DFT results

Task: estimate the RPBE-D3//r2SCAN+rVV10 result for NH₂(ads) on Si₀.₅Ge₀.₅(100)-(2×1)-Cl, with two Cl per dimer, one on each atom (not dissociated, surface concentration 0.82E14 cm-2) (remark: not checked against measurements; distant slab atoms move, so it may depend on the cell's size; one random arrangement of the alloy; at best metastable, as a reacted form is lower in r2SCAN+rVV10; a bond of the surface opens).
Answer: ΔE_ads (negative means binding) -1.87 eV

Q: What does rev-vdW-DF2 give for CO adsorbed on Si-terminated PtSi(011) (axes b < a < c) (remark: this method missed its lab check)?
A: The binding energy to the surface (negative if bound) is -0.64 eV and the formation energy taking CH₄(g), H₂O(g) and H₂(g) as reference states is 2.11 eV.

Q: What does ωB97M-V//r2SCAN+rVV10 give for Me3Al adsorbed on Si(100)-(2×1) terminated by one F on each dimer atom (not dissociated, surface concentration 0.85E14 cm-2) (remark: not checked against measurements; counts from the monomer, though the vapour can be largely dimers; at best metastable, as a reacted form is lower in r2SCAN+rVV10)?
A: The ΔE_ads (negative means binding) is -0.69 eV.

Q: What does r2SCAN+rVV10 give for SiMe3F adsorbed on Ru(0001), with a full layer of H in fcc hollows (not dissociated, surface concentration 0.99E14 cm-2) (remark: not checked against measurements)?
A: The ΔE_ads (negative means binding) is -0.40 eV.

Task: estimate the r2SCAN+rVV10 result for thiophene adsorbed on amorphous SiO2 with 4.1 Si-CH3 per nm² (coverage 0.69 per nm², intact) (remark: not checked against measurements; one small patch, and a learned potential made the glass).
Answer: ΔE_ads (negative means binding) -0.57 eV

Q: What does ωB97M-V//r2SCAN+rVV10 give for PCl₃/Ge(100)-p(2×2), clean surface with buckled dimers (not dissociated, surface concentration 0.78E14 cm-2) (remark: the same calculation in r2SCAN+rVV10 missed its lab check; at best metastable, as a reacted form is lower in r2SCAN+rVV10)?
A: The ΔE_ads (negative means binding) is -0.87 eV.

Q: What does r2SCAN+rVV10//rev-vdW-DF2 give for SiO adsorbed on Mo(110) with an O precoverage of 10.7 nm⁻² (slab cell with a surface area of 1.12 nm²) (remark: the same calculation in rev-vdW-DF2 missed its lab check on clean surfaces; the layer has a lower arrangement that the search missed)?
A: The binding energy to the surface (negative if bound) is -3.17 eV and the ΔE_ads relative to the clean surface (positive = weaker adsorption) is 0.63 eV.

Task: estimate the rev-vdW-DF2//r2SCAN+rVV10 result for CF₂ adsorbed on chlorinated rutile TiO₂(110) with 2.6 terminal and 2.6 bridging Cl per nm² (not dissociated, surface concentration 0.87E14 cm-2) (remark: not checked against measurements; the gap nearly closes, so it's sensitive to the cell and method; depends on the slab's thickness; a bond of the surface opens).
Answer: ΔE_ads (negative means binding) -1.44 eV